amorphous indium gallium oxide with an atomic In:Ga ratio of 3:1, O vacancy with one H 3.4 Å away (charge 0; as H on metal; the missing O was bonded to 2 In and 1 Ga; the metals nearest to the vacant site are In at 2.0 Å, In at 2.1 Å, In at 3.4 Å, In at 3.5 Å and In at 3.7 Å) by HSE06 on r2SCAN geometries (remark: not checked against measurements; a learned potential made the glass; this form is never the stable one in HSE06) => standard deviation σ of the entire In, Ga and H hyperfine pattern in ESR 316.3 mT, square root of the second central moment of the full EPR spectrum due to In, Ga and H hyperfine interactions without the nucleus contributing most 153.3 mT, unpaired-spin participation ratio relative to the cell size (about 180 atoms) 0.037